Simulation summary

Calculations on Ga substituting for Zn in ZnBF5 (C2/c) (1 in 4) with DFT-PBEsol yield a substitution energy of 1.4 eV.
Calculations on the Ag_Cu defect in LaCu2Al3 (P6/mmm) (1 in every 18 substituted) with DFT-r2SCAN yield a substitution energy of 0.3 eV.
With DFT (LDA), we obtain for the Si_O defect in alpha-Li2O (1 in every 16 substituted) (remark: doubtful: it includes the strain energy of another functional's geometry) a substitution energy of 10.9 eV.
Calculations on In substituting for Al in MgAl2Se4 (P-42m) (1 in 8) with DFT-HSE06 yield a substitution energy of 0.8 eV.
Calculations on the Lu_Zr defect in Ti2ZrMoC4 (R3m) (1 in every 4 substituted) with AM05 (remark: doubtful: it includes the strain energy of another functional's geometry) yield a substitution energy of 0.9 eV.
Calculations on Sn substituting for Mg (next to 4 In and 8 Mg) in Mg6InAl (P4/mmm) (1 in 24) with MS1 (remark: doubtful: it includes the strain energy of another functional's geometry) yield a substitution energy of -0.1 eV.
With DFT-PBEsol, we obtain for the Al_Pb defect (site 1 of 3) in SrPb3Ti4O12 (Amm2) (1 in every 6 substituted) a substitution energy of -1.2 eV.
With PET-OMat-S (machine-learned potential), we obtain for the Cl_S defect (site 2 of 2) in Hf2TaS4Se2 (P-3m1) (1 in every 16 substituted) (remark: doubtful: it includes the strain energy of another functional's geometry) a substitution energy of -0.3 eV.
With DFT (LDA), we obtain for As substituting for P (4-fold site) in Sr2Cu4GeP3 (P-4m2) (1 in 12) (remark: doubtful: it includes the strain energy of another functional's geometry) a substitution energy of 0.1 eV.
With DFT-PBEsol, we obtain for the Sn_As defect (site 3 of 3) in Ga2AlAs3 (Cc) (1 in every 24 substituted) (remark: doubtful) a substitution energy of 1.7 eV.
Calculations on Bi substituting for Ge (next to 1 Ge and 3 Sn) in Sn5Ge5Si2 (Pm) (1 in 10) with MS-B86bl (remark: doubtful: it includes the strain energy of another functional's geometry) yield a substitution energy of 0.7 eV.
With DFT-r2SCAN, we obtain for the Pb_Mg defect in MgLaYAg (P4mm) (1 in every 8 substituted) a substitution energy of -1.4 eV.
Calculations on the Ga_Sc defect in ScInF4 (P-1) (1 in every 6 substituted) with DFT-PBEsol (remark: doubtful: it relaxed to a cell whose proportions differ from the given one's by over 8%) yield a substitution energy of 5.2 eV.
Calculations on the C_N defect (next to 5 In and 1 Sc) in ordered Sc0.5In0.5N (Pmma) (1 in every 16 substituted) with r2SCAN+rVV10 yield a substitution energy of 3.4 eV.
With optB86b-vdW, we obtain for the Ru_Os defect in α-OsP4 (P21/c) (1 in every 6 substituted) (remark: doubtful: it includes the strain energy of another functional's geometry) a substitution energy of -0.3 eV.
With DFT-PBEsol, we obtain for the Mn_Sc defect in ScFe2CP (Cmcm) (1 in every 6 substituted) a substitution energy of 3.6 eV.
With SevenNet-0 (machine-learned potential), we obtain for the C_O defect (4-fold site) in Ca2Ga2O5 (Ima2) (1 in every 20 substituted) a substitution energy of 7.5 eV.
With optB88-vdW, we obtain for the Si_Bi defect (9-fold site) in Ba10Bi4O3 (I4/mmm) (1 in every 8 substituted) (remark: doubtful: it includes the strain energy of another functional's geometry) a substitution energy of 1.5 eV.
Calculations on the Ag_Rh defect in Rh2Pt9Au (P4/mmm) (1 in every 4 substituted) with DFT (LDA) (remark: doubtful: it includes the strain energy of another functional's geometry) yield a substitution energy of 0.2 eV.
Calculations on the Mn_Cr defect in Sc2CrC2 (C2/m) (1 in every 6 substituted) with DFT-PBEsol yield a substitution energy of -0.3 eV.
With DFT-r2SCAN, we obtain for the Cu_Ru defect in Ru2Al3 (I4/mmm) (1 in every 10 substituted) a substitution energy of 1.4 eV.
Calculations on Bi substituting for Mo (next to 6 Se) in a sheet of NbMo2Se4Te2 (1 in 6) with N12 (remark: doubtful: it includes the strain energy of another functional's geometry) yield a substitution energy of 3.6 eV.
With DFT-PBEsol, we obtain for the Ga_Sn defect in ordered Sn0.125Ge0.25Si0.625 (Amm2) (1 in every 4 substituted) a substitution energy of -0.2 eV.
Calculations on the Cu_Ni defect in HfCoNi4 (F-43m) (1 in every 16 substituted) with MACE-MPA-0 (machine-learned potential) yield a substitution energy of 0.2 eV.
With SevenNet-l3i5 (machine-learned potential), we obtain for the I_Te defect in GaSiTe4 (I-4) (1 in every 20 substituted) (remark: doubtful: it relaxed to a cell whose proportions differ from the given one's by over 8%) a substitution energy of -0.4 eV.
Calculations on the Mo_Ti defect in SrTiIr (P4/nmm) (1 in every 8 substituted) with OFR2 (remark: doubtful: it includes the strain energy of another functional's geometry) yield a substitution energy of 1.4 eV.
With SevenNet-0 (machine-learned potential), we obtain for C substituting for N (next to 1 Ga, 2 Ge and 1 Zn) in Zn3Ga2Ge3N8 (P-4) (1 in 16) a substitution energy of 2.2 eV.
With PBEsol+D3(BJ), we obtain for the Si_Al defect (site 2 of 4) in ordered Ga0.125Al0.875P (P-42m) (1 in every 14 substituted) (remark: doubtful: it includes the strain energy of another functional's geometry) a substitution energy of 1.3 eV.
Calculations on Sb substituting for Al (site 1 of 2) in rhombohedral Al4C3 (R-3m) (1 in 28) with TPSS (remark: doubtful: it includes the strain energy of another functional's geometry) yield a substitution energy of 5.3 eV.
With DFT-HSE06, we obtain for the Zn_Cu defect (site 1 of 3) in AgCu3Al6 (P3m1) (1 in every 12 substituted) a substitution energy of 1.1 eV.
With MACE-MPA-0 (machine-learned potential), we obtain for the Ag_Cu defect in TaIrCu4 (F-43m) (1 in every 16 substituted) a substitution energy of 1.3 eV.
With r2SCAN+SOC, we obtain for the Cu_Ag defect in AgGa2Se4 (P-42m) (1 in every 4 substituted) (remark: doubtful: it includes the strain energy of another functional's geometry) a substitution energy of -0.2 eV.